Within r²SCAN+rVV10, Hg2CdSeS2 (Imm2) is found to have a volume of 26 Å3/atom.
Within r²SCAN+rVV10, ScCuIn2 (I4/mmm) is found to have a net magnetization of 0.0 Bohr magnetons per atom.
Within DFT-r2SCAN, Gd2Co2Zn(0 1 1) surface (No. 71) is found to have a WF of 3.6 eV.
Sr2LuBiO6 (P21/c) was studied in DFT-r2SCAN, where its lattice contribution to the thermal conductivity at 300 K, maximized over direction (Boltzmann equation, r2SCAN functional) equals 3.98 W m-1 K-1.
AgAlSnS4 (No. 74) was studied in r²SCAN+rVV10, where its bulk modulus B0 equals 82 GPa.
Sc3MgCu4 (No. 166) was studied in DFT-r2SCAN, where its volume equals 17 Å3/atom.
K2MnBr5 (No. 107) was studied in r²SCAN+rVV10 (remark: without LO-TO splitting), where its top zone-centre optical mode equals 274 cm⁻¹.
Within DFT-r2SCAN, Y2ZrN3 (No. 71) is found to have a ρ of 6.33 g cm⁻³, a ΔE vs. competing phases of 14 meV per atom, a cohesion energy of 6.68 eV per atom and a density of states at the Fermi energy of 0.19 per eV per atom.
CaPd4Si3 (No. 123) was studied in DFT-r2SCAN, where its E_form equals -0.7 eV per atom.
Within r²SCAN's bands fitted to HSE06's (with spin-orbit coupling), Cu2In2SiS6 (No. 9) is found to have a bandgap of the input band structure (HSE06 with SOC) of 1.69 eV.
Within DFT-r2SCAN, ScTiO (P-3m1) is found to have a bulk modulus B0 of 144 GPa.
BaGeSi3O9 (No. 188) was studied in DFT-r2SCAN, where its largest squared coupling factor of the longitudinal thickness mode equals 0.0 %, its highest longitudinal piezoelectric charge constant equals 0.4 pC/N, its e33,max equals 0.06 C m⁻², its largest transverse piezoelectric stress coefficient e31,f of a film clamped in plane equals 0.08 C m⁻², its maximum piezoelectric voltage constant g33 equals 6.2 mV m/N and its maximum piezoelectric energy-harvesting FOM (e31,f)²/(ε_0ε_r) equals 0.1 GPa.
ZrNbC2 (R-3m) was studied in DFT-r2SCAN, where its electrical resistivity of a square nanowire 8 nm wide at 300 K (r2SCAN, with any SOC correction) equals 35.0 micro-ohm cm, its electron Drude lifetime τD at T = 300 K from r2SCAN, with spin–orbit correction if any equals 6.7 fs, its phonon-limited electrical resistivity at 77 K from the Ziman formula equals 2.07 micro-ohm cm, its Drude plasma frequency from r2SCAN, SOC-corrected where applicable equals 5.69 eV, its phonon-limited TCR at 300 K (r2SCAN, including any SOC correction) equals 0.450 % per K and its resistivity along the most resistive direction divided by that along the least resistive (r²SCAN, any spin-orbit correction included) equals 1.19.
ZnAlSbTe (R3m) was studied in PBEsol, with the gap widened to HSE06's, where its ε∞ (scissor-corrected to the HSE06 gap) equals 8.7 and its ε_static (Eg widened to the HSE06 value) equals 10.7.
Mg3ZnS4 (No. 121) was studied in Boltzmann equation in r²SCAN, where its r2SCAN BTE coherent share of κ_lat at 300 K equals 1.22 %, its r2SCAN Boltzmann-transport lattice thermal conductivity anisotropy (highest/lowest direction) at 300 K equals 1.09, its smallest principal value of the lattice thermal conductivity tensor at 300 K calculated with the r²SCAN functional equals 15.2 W m-1 K-1, its r2SCAN BTE mode-averaged phonon linewidth normalized by frequency at 300 K equals 0.76 % and its r2SCAN BTE lattice thermal conductivity at 300 K, averaged over x, y and z equals 16.15 W m-1 K-1.
Ba3Ta4O12 (Im-3m) (temperature: 300, mass of: Ta, mass: 92.9) was studied in Boltzmann equation in the hybrid HSE06, with Ta's mass set to 92.9 (remark: without scattering by electrons; metallic, and in good metals electrons carry most of the heat; the lattice part leaves out scattering by electrons, so may be too high), where its direction-averaged lattice thermal conductivity κ_lat at 300 K from the HSE06 phonon BTE with one element's atomic mass altered equals 11.71 W m-1 K-1, its lattice thermal conductivity along the most conductive direction at 300 K from the Boltzmann transport equation (HSE06, atomic mass of one element changed) equals 11.71 W m-1 K-1, its phonon thermal conductivity κph in the lowest-κ direction at 300 K, from the Boltzmann equation with the HSE06 hybrid functional and a modified mass for one element equals 11.71 W m-1 K-1, its κL,max/κL,min at 300 K (HSE06 phonon BTE, mass of one element altered) equals 1.00, its mean lattice thermal conductivity κl at 300 K from HSE06 Boltzmann transport, with all elements monoisotopic and one assigned a different mass equals 11.75 W m-1 K-1 and its a-axis lattice thermal conductivity at 300 K (BTE, HSE06, atomic mass of one element modified) equals 11.71 W m-1 K-1.
Zn2GaO2N (No. 186) was studied in DFT-HSE06, where its volume equals 12 Å3/atom.
Within DFT-r2SCAN, Mn6Ga2C (No. 123) is found to have an E_form of -0.2 eV per atom.
Ba3OTe2 (P4/nmm) was studied in DFT-r2SCAN, where its E_form equals -2.2 eV per atom.
Within DFT-PBEsol, MgCoZn (No. 74) is found to have an average transport spin polarization P (phonon scattering only) of 57 %, a maximum spin polarization of the phonon-limited current over all directions of 61 %, an unsigned mean current spin polarisation with phonon scattering alone of 57 % and a phonon contribution to the resistivity at T = 300 K along the best-conducting axis of 8.16 micro-ohm cm.
Mg2SeS(10-14) surface (No. 166) was studied in DFT-r2SCAN, where its ionization potential (IP) equals 5.3 eV.
Y2Zr2N3 (No. 166) was studied in DFT-PBEsol, where its calculated energy gap equals 0.0 eV.
Within DFT-r2SCAN, TbMn4Si2(0 4 1) surface (No. 65) is found to have a surface formation energy of 1.5 J/m^2.
Cu2GaAlTe4 (No. 82) (temperature: 300) was studied in DFT-r2SCAN, where its lattice contribution to the thermal conductivity at 300 K, maximized over direction (Boltzmann equation, r2SCAN functional) equals 11.15 W m-1 K-1, its isotopically pure average lattice thermal conductivity at 300 K (r2SCAN, BTE) equals 11.33 W m-1 K-1, its Γ_4ph/Γ_total of heat-carrying phonons at 300 K (r2SCAN, BTE) equals 15.5 %, its cutoff MFP giving half of the total lattice thermal conductivity at 300 K by the BTE with the r2SCAN meta-GGA equals 221.7 nm, its BTE-calculated LTC along the a axis at 300 K using r2SCAN equals 11.15 W m-1 K-1 and its lattice thermal conductivity along the b axis at 300 K (BTE, r2SCAN) equals 11.15 W m-1 K-1.
Within DFT-r2SCAN, Y2Zn3 (Immm) is found to have a shear modulus μ of 33 GPa and a modulus of elasticity of 85 GPa.
Within r²SCAN+rVV10, Sr3GeO (Pnma) is found to have an energy separation to the next conduction band at the CBM of 0.07 eV, a minimum splitting between the top two valence bands near the VBM of 0.00 eV, a smallest principal effective mass of holes of 0.26 m_0, a maximum eigenvalue of the hole effective-mass tensor of 0.28 m_0, an absolute VBM offset between spin channels of 0.00 eV and a vertical energy spacing from the valence band edge to the next band below of 0.02 eV.
Within DFT-r2SCAN, MgCr2V2Se8 (No. 44) is found to have a maximum local magnetic moment of 2.87 μB, a saturation magnetization of 0.33 T and an energy of the lowest non-ferromagnetic order relative to the ferromagnetic state of 22 meV per magnetic atom.
Within r²SCAN, Reuss's bound at 300 K, HfSiO4 (I41/amd) is found to have a bulk modulus in the Reuss approximation at T = 300 K from the r2SCAN meta-GGA of 228.3 GPa.
La3Sc5O12(2 1 1) surface (No. 230) was studied in DFT-r2SCAN, where its surface formation energy equals 1.4 J/m^2.
Within DFT-r2SCAN, Hf4SbN3 (P63/mmc) is found to have a volume of 14 Å3/atom.
Within phonons alone in r²SCAN, at 300 K, Ag5InSn (No. 11) is found to have an electron mean free path λ (300 K) of 12.6 nm.
Within DFT-PBEsol, Ag3Cd (No. 139) is found to have an electrical resistivity of a square nanowire 8 nm wide at 300 K (with SOC) of 13.8 micro-ohm cm.